1. Rb2SrIn (P4/mmm): GGA-PBEsol (remark: without LO-TO splitting) maximum zone-center phonon frequency (no LO-TO splitting) 78 cm^-1
2. Bi3PS2 (Immm, orthorhombic): GGA-PBEsol (remark: without LO-TO splitting) maximum zone-center phonon frequency (no LO-TO splitting) 218 cm^-1
3. ScIn3AlN5 (R3m, rhombohedral), [1-100] axis strained by +3%, remaining dimensions unchanged: GGA-PBEsol (remark: without LO-TO splitting) maximum zone-center phonon frequency (no LO-TO splitting) 703 cm^-1
4. ordered CdI1.5Cl1.5 (C2, monoclinic), (001) plane strained biaxially by +3%, remaining dimensions unchanged: GGA-PBEsol (remark: without LO-TO splitting) maximum zone-center phonon frequency (no LO-TO splitting) 261 cm^-1
5. Pd2In3 (P-3m1, trigonal): PET-OMat-S (machine-learned potential) (remark: without LO-TO splitting) maximum zone-center phonon frequency (no LO-TO splitting) 169 cm^-1
6. C (Fd-3m, cubic), under biaxial strain of -1.2% in the (110) plane: GGA-PBEsol (remark: without LO-TO splitting) maximum zone-center phonon frequency (no LO-TO splitting) 1355 cm^-1 [experimental value: unstrained C (diamond, Fd-3m): highest zone-centre phonon 1331 cm⁻¹ (Raman)]
7. Mg2CuN2 (C2/m, monoclinic): r²SCAN (remark: without LO-TO splitting) maximum zone-center phonon frequency (no LO-TO splitting) 702 cm^-1
8. Co3Sn2Ge2 (Immm): r²SCAN (remark: without LO-TO splitting) maximum zone-center phonon frequency (no LO-TO splitting) 253 cm^-1
9. Zr2TiS6 (C2/m): rVV10 (remark: without LO-TO splitting) maximum zone-center phonon frequency (no LO-TO splitting) 332 cm^-1
10. Sr2Co2GaGe (P4mm, tetragonal), in the Sr2Ir2GaGe lattice: GGA-PBEsol (remark: without LO-TO splitting) maximum zone-center phonon frequency (no LO-TO splitting) 246 cm^-1
11. SrZn5 (P6/mmm, hexagonal): GGA-PBEsol (remark: without LO-TO splitting) maximum zone-center phonon frequency (no LO-TO splitting) 217 cm^-1
12. La6MoS12 (R-3, rhombohedral): PET-OMAD-S (machine-learned potential) (remark: without LO-TO splitting) maximum zone-center phonon frequency (no LO-TO splitting) 353 cm^-1